First-principles data

Crystal	Functional	Activation energy [eV]	Energy of products relative to reactants [eV]
F<sub>2</sub>(H<sub>3</sub>SiO)Si–OCF<sub>3</sub> + HF	B3LYP-D4 (Psi4, basis: jun-cc-pV(Q+d)Z)	1.123	-0.401
the reaction of HF with H3Si-OCF3	CCSD(T) at the basis limit	1.132	-0.364
F<sub>2</sub>(H<sub>3</sub>C)Si–OCF<sub>3</sub> + HF	MP2 (PySCF)	1.037	-0.370
F<sub>3</sub>Si-CH<sub>2</sub>CHF<sub>2</sub> (CH<sub>2</sub>CHF elimination)	CCSD(T) at the basis limit	1.403	-0.585